La4Au3Sb8 in P-4m2 was studied in r²SCAN+rVV10, where its DOS at E_F with SOC equals 0.30 per eV per atom.
Within r2SCAN, Ir4BaSe8 in C2/m is found to have a single-crystal elastic constant C11 of 138 GPa, a single-crystal elastic constant C12 of 70.8 GPa, a single-crystal elastic constant C13 of 68.8 GPa, a single-crystal elastic constant C22 of 198 GPa, a single-crystal elastic constant C23 of 56.0 GPa and a single-crystal elastic constant C33 of 161 GPa.
Within r2SCAN, Ta4Nb5Ru in P4/mmm is found to have an interband part of Im ε(ω) at a photon energy of 0.5 eV of 95, an interband part of Im ε(ω) at a photon energy of 0.75 eV of 39, an interband part of Im ε(ω) at a photon energy of 1 eV of 29, an interband part of Im ε(ω) at a photon energy of 1.25 eV of 27, an interband part of Im ε(ω) at a photon energy of 1.5 eV of 28 and an interband part of Im ε(ω) at a photon energy of 2 eV of 20.
K2Zr(C2O4)3·2H2O in C2/c was studied in r²SCAN with spin–orbit coupling, where its valence-band spin-splitting energy equals 0.00 meV, its k-linear spin-splitting coefficient of the valence band equals 0.00 eV Å, its spin splitting Δ_CB equals 0.00 meV and its CB spin-splitting coefficient α equals 0.00 eV Å.
InPdMg in I4mm was studied in r2SCAN, where its wavelength at the reflectance minimum equals 740 nm and its reflectance R(λ_dip) equals 57 %.
Within r²SCAN+rVV10, Tl3Na2Br5 in C2/m is found to have a ⟨q_Bader⟩(Na) of 0.88 e, a ⟨q_Bader⟩(Tl) of 0.66 e and a ⟨q_Bader⟩(Br) of -0.75 e.
Ni15Mg2Sr2 in R-3m was studied in r2SCAN, where its volume equals 13 Å^3/atom.
Cu4PtHf in F-43m was studied in r2SCAN, where its reflectivity at 450 nm equals 56 %, its reflectivity at 550 nm equals 53 %, its reflectivity at 633 nm equals 40 % and its reflectivity at 650 nm equals 38 %.